According to r²SCAN, C at the asymmetric 61.9° grain boundary (1 -5 5)/(-7 -1 1) (Σ17) in fluorite CoSi2 (lowest-energy configuration found, 3.96 solute atoms/nm²) (remark: not checked against measurements; a lower structure may exist) has an average segregation energy per solute atom relative to the most stable site in bulk CoSi₂ (negative if bound) of -1.64 eV.